- (0 1 0)-oriented Cu2CdGeSeTe3 surface (space group Cm), thickness t = 12.8 Å: N12 ionization potential 4.72 eV
- CsCaSbCl6 (space group P312), (11-20) surface, 14.0 Å film: HSE12 ionization potential 7.43 eV
- (1 1 0)-oriented CaZnP surface (space group C2/m), thickness t = 7.4 Å: AM05 ionization potential 3.23 eV
- (1 1 0)-oriented KLiZnTe2 surface (space group C2/m), thickness t = 8.3 Å: LDA ionization potential 4.57 eV
- ZrS3, two-dimensional crystal: LDA ionization potential 6.06 eV
- (11-20)-oriented CsBiSTe surface (space group R3m), thickness t = 13.0 Å: HLE17 ionization potential 4.97 eV
- (1 0 0)-oriented InAlO3 surface (space group Pnma), thickness t = 10.5 Å: HSE06 ionization potential 7.69 eV
- YAlO3, (010) surface slab, approximately 11 Å thick, indexed in the ordered unit cell, with Se on the outermost O sites: HISS ionization potential 6.22 eV
- (0 1 0)-oriented Sr2ZrO4 surface (space group Pbam), thickness t = 15.3 Å: mTASK ionization potential 3.90 eV
- W2S3Se (space group P21/m), sheet, 2 layers: HSE06@PBE ionization potential 5.10 eV
- Pt2STe3, sheet: vdW-DF3-opt1 ionization potential 4.89 eV
- (1 0 0)-oriented Cs2TiBr5I surface (space group I4mm), thickness t = 11.5 Å: LDA ionization potential 6.26 eV